Computed values

The reaction O-H* + CoCp(CO)2 → O-Co(CO)2* + CpH (CoCp(CO)2 = dicarbonyl(cyclopentadienyl)cobalt) on amorphous SiO2 with 4.1×10¹⁴ OH/cm² (surface cell area 1.45 nm², p = 10 Pa) was studied in transition-state theory on ωB97M-V//r²SCAN+rVV10 (remark: r2SCAN+rVV10 missed its lab check on sticking probabilities; a lower path may exist; one patch of a glass that a learned potential made; other bonds change too; the slab has a lower form), where its E_a(from adsorbed state, 250 °C) in the Arrhenius rate law equals 1.95 eV, its common logarithm of the forward reaction rate coefficient (per second, from the adsorbed state) at 250 °C equals -5.7, its log10 of the reverse rate constant in s⁻¹ at 250 °C equals 4.2 and its log10 of the reaction probability per surface collision at 250 °C equals -14.7.